Computed values

Ni at the Σ7(321)[-111] symmetric tilt GB in fcc Rh, substitutional solute on the Rh site, 1.23 atoms nm⁻² by r2SCAN meta-GGA → shortest Ni-Rh distance 2.41 Å, Bader charge of the Ni solute 0.17 e, expansion normal to the boundary, relative to the clean one -0.05 Å